Computed values

## orthorhombic TiSnO4 in Pmma, 2 + 2 superlattice
r2SCAN meta-GGA results
volume per atom: 13 Å³ per atom